Computed values

Task: estimate the transition-state theory on optB88-vdW//r2SCAN+rVV10 (no better than guessing on published processes) result for the initial uptake of (benzene)(1,3-cyclohexadiene)ruthenium after the inhibitor bis(dimethylamino)dimethylsilane (100 Pa; a layer with a one-molecule gap in each cell wherever it stays) on clean TiN(100) vs. a-SiO2 with 4.1 OH/nm² (partial pressure of the precursor: 10 Pa) (remark: r2SCAN+rVV10 missed its lab check on sticking probabilities; first steps on ideal surfaces, not a film's selectivity; one patch of a glass that a learned potential made; the limits are for a further step that takes 1 s or no time; the slab has a lower form; this approach missed its lab check on selectivity; uptake on SiO2 is rough; uptake on TiN(100) is rough).
Answer: lower limit of log10 of the uptake rate on TiN(100) over that on SiO2 at 350 °C 12.6 and upper limit of the base-10 logarithm of the uptake rate on TiN(100) relative to SiO2 at 350 °C 15.4

Task: estimate the HSE06 + Boltzmann transport with a constant relaxation time result for ScAgSn in P-62m (r2SCAN structure) (remark: the same calculation in r2SCAN missed its lab check on Hall coefficients for a constant mean free path; so anisotropic that a polycrystal's value can lie far from the mean).
Answer: ordinary Hall coefficient R_0 at 295 K in a weak field parallel to a (negative for electron-like carriers) -15.3 ×10⁻¹⁰ m³/C, initial slope dρ_H/dB of the ordinary Hall resistivity at 295 K for B ∥ c (negative if electron-like) 72.3 ×10⁻¹⁰ m³/C and direction-averaged initial slope dρ_H/dB of the ordinary Hall resistivity at 295 K (negative if electron-like) 13.9 ×10⁻¹⁰ m³/C

Q: What does transition-state theory on optB88-vdW//r2SCAN+rVV10 give for the reaction GeH4 → GeH3* + H* (with the H going to the surface's O, opening one of the surface's Si-O bonds) on non-crystalline SiO2 with 4.1 surface OH groups per square nanometer (at a gas pressure of 10 Pa, in a 1.45 nm² simulation cell) (remark: r2SCAN+rVV10 missed its lab check on sticking probabilities; one patch of a glass that a learned potential made; the product can fall back, so it assumes a further step that takes 1 s; the reference surface relaxed to a lower form; the slab has a lower form; with estimated vibrations)?
A: The log10 of the net rate per site in s⁻¹ at 150 °C, ignoring competing reactions is -22.9, the log10 of the net rate per site in s⁻¹ at 250 °C, ignoring competing reactions is -18.3, the log10 of the net rate per site in s⁻¹ at 350 °C, ignoring competing reactions is -16.5 and the log10 of the net rate per site in s⁻¹ at 450 °C, ignoring competing reactions is -16.0.

Task: estimate the DD-PBE0 on HSE06 geometries result for Ir at the Ga position (Ir_Ga) in InGaZnO4 (IGZO) in P2/m, no. 10 (Ga and Zn ordered in rows, charge +3, spin 1/2, about Cs symmetry, nucleus: Ir with 5 O at 1.79 to 2.04 Å, part of the defect and with the most spin) (remark: transition-metal guests' couplings missed their lab check; the orbital term is left out, and may be large; the isotropic part lacks core polarization).
Answer: axial ¹⁹³Ir hyperfine coupling b (A∥ = a + 2b) -18.7 MHz

Q: What does HSE06 give for substitutional C complexed with substitutional Au (C_Si–Au_Si) in Si (silicon) (charge 0, spin 1/2, about Cs symmetry, nucleus: Si with 4 Si at 2.35 to 2.37 Å, 3.88 Å from the atom with the most spin, mean of 2 alike) (remark: the isotropic part lacks core polarization)?
A: The weakest principal silicon-29 hyperfine coupling is -19.1 MHz, the middle principal silicon-29 HFC value by magnitude is -19.7 MHz and the ²⁹Si A-tensor eigenvalue of greatest magnitude is -33.5 MHz.

Q: What does harmonic transition-state theory on rev-vdW-DF2 give for the dissociation of CH3NH* into CH2NH* and H* on Si-terminated hexagonal MoSi2(10-11) (remark: this method missed its lab check on barriers)?
A: The log10 k_fwd (s⁻¹) at 200 °C is -0.4, the log10 k_fwd (s⁻¹) at 300 °C is 1.9, the log10 k_fwd (s⁻¹) at 400 °C is 3.5 and the log10 of the reverse rate constant in s⁻¹ at 300 °C, per site at unit coverages is 3.0.

Q: What does r²SCAN give for La5Ni2Al3 in Cmcm (r2SCAN structure, axes b < c < a)?
A: The G/A (ballistic) across (001) is 0.297 ×10¹⁵ S/m², the G/A (ballistic) across (100) is 0.254 ×10¹⁵ S/m², the G/A (ballistic) across (010) is 0.232 ×10¹⁵ S/m², the G/A (ballistic) across (110) is 0.240 ×10¹⁵ S/m², the G/A (ballistic) across (101) is 0.289 ×10¹⁵ S/m² and the G/A (ballistic) across (011) is 0.252 ×10¹⁵ S/m².

Task: estimate the r²SCAN result for an O atom (neighbours Zn at 1.89 Å (which has 4 O), Zn at 2.03 Å (4 O), Zn at 2.10 Å (5 O), Zn at 2.10 Å (4 O); 2.77 Å from the defect) at interstitial H (charge 0; as H on metal; nearest metals Zn at 1.7 Å, Zn at 1.7 Å, Zn at 2.5 Å, Zn at 2.9 Å and Zn at 3.0 Å) in amorphous In-Zn oxide (In:Zn = 1:5) (remark: a learned potential made the glass; the structure isn't a minimum in HSE06; this form is never the stable one in HSE06).
Answer: site-projected s spin magnetisation (PAW sphere) 0.004 electrons and spin-up minus spin-down p occupancy of the atom's PAW sphere 0.138 electrons

Q: What does HSE06-D3(BJ) on r2SCAN+rVV10 geometries give for monolayer SnSe2 on a polar monolayer of α-In2Se3-type Ga2Se3 (1×1 on 1×1 cells, the polar layer strained to fit, as the polar layer's dipole switches from away from SnSe2 to toward it) (remark: not checked against measurements)?
A: The area-normalised change in total energy is 1.33 meV/Å².

Q: What does B2GP-PLYP-D3(BJ)//ωB97X-D3(BJ) give for the gas-phase dissociative electron attachment e⁻ + NHBr2 → NHBr⁻ (as loosely held pieces) + Br (remark: not checked against measurements)?
A: The thermochemical threshold at 0 K is -0.05 eV.

Task: estimate the RPBE//r2SCAN+rVV10 result for the reaction 1/2 F2(g) → F(surface) on Ru(0001) precovered with 1/4 ML O in hcp hollow sites (2×2) after adsorption of 11.9 F atoms per nm² (surface area of 1.01 nm² per cell) (remark: r2SCAN+rVV10 missed its lab check; a rebuilt layer, which a real surface needn't reach).
Answer: average ΔE of reaction over the coverage range from zero to the present coverage -2.28 eV and average reaction energy from 7.9 per nm² to this coverage -1.80 eV

Task: estimate the PBE0-D3(BJ)//ωB97X-D3(BJ) result for the gas-phase dissociative electron attachment e⁻ + TiCpMe → TiMe + Cp⁻ (remark: not checked against measurements).
Answer: thermochemical threshold at 0 K 2.48 eV

Task: estimate the HSE06 on r2SCAN+rVV10 geometries result for La-doped tetragonal ZrO2 (P42/nmc, 12.5% cation substitution, 3.12% of O sites vacant for charge compensation) with dopants sequentially filling adjacent cation planes perpendicular to the b axis of the polar phase (relaxed lattice, Zr28La4O62 simulation cell) (remark: the same calculation in r2SCAN+rVV10 missed its lab check; the tetragonal cell is distorted, and is tetragonal only on average).
Answer: energy difference from the polar Pca2_1 phase, E − E(Pca2_1) -30.8 meV per formula unit

Task: estimate the HISS result for a Si dangling bond (backed by two N and one O) near the interface of Si2N2O on Si(001) (3.5 Å into the amorphous Si2N2O from interface 1, total charge 0, reaction: Si• + H2 → Si-H + H) (remark: one path at one site in one model; not checked against measurements).
Answer: energy of the initial state with respect to the neutral dangling bond plus free H2 0.62 eV, apparent reaction barrier measured from the isolated neutral dangling bond and gaseous H2 0.86 eV, relative energy of the final state (zero: separated neutral dangling bond and H2 gas molecule) 0.71 eV and energy of the separated products relative to the separated reactants 0.36 eV

Task: estimate the scalar-relativistic LDA result for an isolated H⁰–Y⁰ atom pair (ΔE = E_pair − ΣE_atom, lowest electronic state identified) (remark: not checked against measurements).
Answer: interaction energy at a separation of 0.25 Å 515.7 eV, interaction energy at a separation of 0.3 Å 355.0 eV, interaction energy at a separation of 0.35 Å 256.9 eV, interaction energy at a separation of 0.4 Å 191.2 eV, interaction energy at a separation of 0.45 Å 144.4 eV and interaction energy at a separation of 0.5 Å 109.8 eV

Q: What does PBEsol ΔSCF on r2SCAN+rVV10 geometries give for a C atom (bonded to 2 H and C, and to Si of the surface; one of 2 alike) of intact adsorbed C2H4 on uncovered (111) face of CoSi2 with a terminal silicon–cobalt–silicon trilayer (adsorbed at a surface density of 0.91 × 10¹⁴ per cm²) (remark: not checked against measurements)?
A: The C 1s core-level shift relative to C bonded to 2 H and one C in gas-phase C2H4 after adding the work function of the adsorbate-free surface is -2.08 eV.

Task: estimate the rev-vdW-DF2 result for CH3O on the Si-terminated (111) surface of C54-phase TiSi2 (remark: this method missed its lab check).
Answer: formation energy w.r.t. CH4(g) + H2O(g) + H2(g) 0.12 eV

Task: estimate the HSE06 on r2SCAN geometries result for As substituting for N at the I2 intrinsic stacking fault on (0001) in GaN (gallium(III) nitride) in P63mc, no. 186 (charge state 0) (remark: not checked against measurements).
Answer: segregation energy at the site closest to the fault plane (negative = bound) -0.124 eV

Q: What does LC-ωPBE-D3(BJ)/SMD//B3LYP-D4 with no outer waters give for the aqueous equilibrium [Cu(H2O)4]⁺ + C3H3N2⁻ ⇌ [Cu(C3H4N2)(OH)] + 3 H2O (ligand, in any protonation state: imidazole) (remark: the same calculation in ωB97M-V/SMD missed its lab check; the method's mean absolute error on like measurements is 8.8 log units)?
A: The binding constant expressed as log10 K at 25 °C is 22.1.

Task: estimate the transition-state theory with Eckart tunneling on ωB97M-V//ωB97X-D3(BJ) result for the formation of PtH(CH3)2Cl(CO) from Pt(CH3)2(CO) and HCl by gas-phase oxidative addition (remark: this method missed its lab check on rates; overstated, as the saddle lies below the reactants; may be far slower at low pressure).
Answer: common logarithm of the limiting high-pressure reaction probability per collision at 100 °C -4.2, common logarithm of the limiting high-pressure reaction probability per collision at 200 °C -4.2, common logarithm of the limiting high-pressure reaction probability per collision at 300 °C -4.1 and common logarithm of the limiting high-pressure reaction probability per collision at 400 °C -4.0

Q: What does r2SCAN+rVV10 give for Mg on the Ga site at the 180° domain boundary on the (10-10) plane in wurtzite GaN (IDB* boundary (zigzag), defect carrying charge -1, sheet density of one defect per 99 Å²)?
A: The shortest bond length of Mg at its most favorable position at the domain wall is 2.01 Å, the Bader charge of Mg at its most stable site at the domain wall is 1.69 e, the shortest bond length of Mg in the energetically favoured domain is 2.03 Å and the net atomic charge of Mg from Bader analysis, preferred domain is 1.69 e.

Q: What does r²SCAN give for C at the O position (C_O) in monoclinic zirconium oxide in P21/c, no. 14 (ground-state configuration in each charge state) (remark: not checked against measurements)?
A: The lowest eigenvalue of the elastic dipole tensor in charge state -2, with the Fermi level at the VBM (positive for lattice expansion) is 6.2 eV, the elastic dipole tensor, middle principal component, q = -2, E_F at VBM, positive if the defect expands the lattice is 7.0 eV and the largest eigenvalue of the defect force-dipole tensor at charge -2, with the Fermi level at the valence band edge (positive when the defect expands the lattice) is 16.1 eV.

Q: What does r2SCAN+rVV10 give for wurtzite ZnO with Cd on 25% of the cation sites ((0001) film at +3% biaxial strain, one quasi-random Zn36Cd12O48 cell)?
A: The crystallographic density is 6.003 g/cm³, the effective polar phonon frequency for E ⊥ c is 371 cm⁻¹ and the effective polar optical phonon frequency parallel to the c axis is 318 cm⁻¹.

Q: What does GGA-PBEsol give for perovskite SrTiO3 with 1 La for Sr and 1 Al for Ti in 4 formula units (lowest arrangement found, (110) film at -2% biaxial strain, space group Pm, pseudocubic axes a ≤ b) (remark: the same calculation in r2SCAN+rVV10 missed its lab check; for one orientation of the dopants; the cell is polar, so this may be a frozen ferroelectric's response; its symmetry isn't settled; r2SCAN+rVV10 missed a lab check of how strain shifts anatase's soft mode; omits the quantum motion that keeps real SrTiO3 non-polar)?
A: The soft-mode frequency (E ∥ a) is 21 cm⁻¹, the soft-mode frequency ω_s in the b direction is 21 cm⁻¹, the frequency of the soft mode polarized along c is 169 cm⁻¹, the Δε_soft/ε_ion along a is 0.10, the fractional soft-mode contribution to ε_ion along b is 0.10 and the soft-mode fraction of the ionic dielectric constant along c is 0.33.